Calculated properties

* SrBr2O4 in Fddd: r2SCAN electronic part of the relative permittivity (εel) 3.66, minimum optical phonon frequency at q = 0 -41 cm-1, highest zone-centre vibrational frequency including the LO shift 737 cm-1
* KHClF in Ima2: r2SCAN electronic part of the relative permittivity (εel) 2.14, minimum optical phonon frequency at q = 0 56 cm-1, highest zone-centre vibrational frequency including the LO shift 2775 cm-1, mean infrared-active phonon frequency 78 cm-1
* ordered K0.5Li0.5CaPO4 in P-3: r2SCAN electronic part of the relative permittivity (εel) 2.73, lowest optical phonon frequency 112 cm-1, highest zone-centre vibrational frequency including the LO shift 1227 cm-1, dielectric factor 1/ε∞ − 1/ε0 in the Fröhlich coupling 0.260
* NaBiSn2Te4 in R-3m: r2SCAN electronic part of the relative permittivity (εel) 21.99